{"formula": "gas-phase reaction SiH2(N(CH3)2)(NH2) + NH3 = SiH(N(CH3)2)(NH2)2 + H2", "xc": "transition-state theory with Eckart tunneling on ωB97M-V//ωB97X-D3(BJ)", "remark": "this method missed its lab check on rates", "log₁₀[k∞(100 °C)/(cm³ molec⁻¹ s⁻¹)]": -32.7, "log₁₀[k∞(200 °C)/(cm³ molec⁻¹ s⁻¹)]": -29.0, "log₁₀[k∞(300 °C)/(cm³ molec⁻¹ s⁻¹)]": -26.4, "log₁₀[k∞(400 °C)/(cm³ molec⁻¹ s⁻¹)]": -24.6}
{"formula": "the gas-phase ligand exchange SiF4 + SiH2Cl2 → SiHF3 + SiHCl2F", "xc": "transition-state theory with Eckart tunneling on PW6B95-D3(BJ)//ωB97X-D3(BJ)", "remark": "not checked against measurements", "log₁₀[k∞(100 °C)/(cm³ molec⁻¹ s⁻¹)]": -37.0, "log₁₀[k∞(200 °C)/(cm³ molec⁻¹ s⁻¹)]": -32.1, "log₁₀[k∞(300 °C)/(cm³ molec⁻¹ s⁻¹)]": -28.9, "log₁₀[k∞(400 °C)/(cm³ molec⁻¹ s⁻¹)]": -26.7}
{"formula": "the gas-phase abstraction TiF4 + GeH3 → TiF3 + GeH3F", "xc": "transition-state theory with Eckart tunneling on PBE0-D3(BJ)//ωB97X-D3(BJ)", "remark": "not checked against measurements", "log₁₀[k∞(100 °C)/(cm³ molec⁻¹ s⁻¹)]": -18.2, "log₁₀[k∞(200 °C)/(cm³ molec⁻¹ s⁻¹)]": -17.0, "log₁₀[k∞(300 °C)/(cm³ molec⁻¹ s⁻¹)]": -16.2, "log₁₀[k∞(400 °C)/(cm³ molec⁻¹ s⁻¹)]": -15.7}
{"formula": "reaction of MoOCl4 with HBr to form MoOBrCl3 and HCl in the gas phase", "xc": "transition-state theory with Eckart tunneling on PW6B95-D3(BJ)//ωB97X-D3(BJ)", "remark": "the same calculation in ωB97M-V missed its lab check on rates", "log₁₀[k∞(100 °C)/(cm³ molec⁻¹ s⁻¹)]": -18.6, "log₁₀[k∞(200 °C)/(cm³ molec⁻¹ s⁻¹)]": -17.5, "log₁₀[k∞(300 °C)/(cm³ molec⁻¹ s⁻¹)]": -16.7, "log₁₀[k∞(400 °C)/(cm³ molec⁻¹ s⁻¹)]": -16.1}
{"formula": "reaction MoO2F2(g) + Si2Cl6(g) → MoO2(SiCl3)F(g) + SiCl3F(g)", "xc": "transition-state theory with Eckart tunneling on PBE0-D3(BJ)//ωB97X-D3(BJ)", "remark": "not checked against measurements", "log₁₀[k∞(100 °C)/(cm³ molec⁻¹ s⁻¹)]": -42.7, "log₁₀[k∞(200 °C)/(cm³ molec⁻¹ s⁻¹)]": -37.0, "log₁₀[k∞(300 °C)/(cm³ molec⁻¹ s⁻¹)]": -33.2, "log₁₀[k∞(400 °C)/(cm³ molec⁻¹ s⁻¹)]": -30.5}
{"formula": "reaction of MoI4 with H2O2 to form Mo(OOH)I3 and HI in the gas phase", "xc": "transition-state theory with Eckart tunneling on PBE0-D3(BJ)//ωB97X-D3(BJ)", "remark": "the same calculation in ωB97M-V missed its lab check on rates", "log₁₀[k∞(100 °C)/(cm³ molec⁻¹ s⁻¹)]": -18.4, "log₁₀[k∞(200 °C)/(cm³ molec⁻¹ s⁻¹)]": -17.4, "log₁₀[k∞(300 °C)/(cm³ molec⁻¹ s⁻¹)]": -16.8, "log₁₀[k∞(400 °C)/(cm³ molec⁻¹ s⁻¹)]": -16.3}
{"formula": "gas-phase abstraction Cu(P(CH3)3)Cp + O → Cu(P(CH2)(CH3)2)Cp + OH", "xc": "transition-state theory with Eckart tunneling on ωB97M-V//ωB97X-D3(BJ)", "remark": "not checked against measurements; in ωB97M-V at 300 °C it's limited by collisions, so only an upper bound; overstated, as the saddle lies below the reactants; the pair may be trapped as a complex", "log₁₀[k∞(100 °C)/(cm³ molec⁻¹ s⁻¹)]": -9.2, "log₁₀[k∞(200 °C)/(cm³ molec⁻¹ s⁻¹)]": -9.2, "log₁₀[k∞(300 °C)/(cm³ molec⁻¹ s⁻¹)]": -9.1, "log₁₀[k∞(400 °C)/(cm³ molec⁻¹ s⁻¹)]": -9.1}
{"formula": "gas-phase protolysis Cu(iPr-amd) + (CH3)3CNH2 → Cu((CH3)3CNH) + HiPr-amd", "case": "HiPr-amd: N,N'-diisopropylacetamidine, iPr-amd: N,N'-diisopropylacetamidinate", "xc": "transition-state theory with Eckart tunneling on PW6B95-D3(BJ)//ωB97X-D3(BJ)", "remark": "the same calculation in ωB97M-V missed its lab check on rates; in ωB97M-V at 300 °C it's limited by the products' separation, so only an upper bound; overstated, as the saddle lies below the reactants; the pair may be trapped as a complex", "log₁₀[k∞(100 °C)/(cm³ molec⁻¹ s⁻¹)]": -17.9, "log₁₀[k∞(200 °C)/(cm³ molec⁻¹ s⁻¹)]": -15.9, "log₁₀[k∞(300 °C)/(cm³ molec⁻¹ s⁻¹)]": -14.6, "log₁₀[k∞(400 °C)/(cm³ molec⁻¹ s⁻¹)]": -13.7}